First-principles data

Calculations on LaFeRuSi2 (No. 119) with r2SCAN yield a shear modulus of 55 GPa and a Young's modulus of 142 GPa.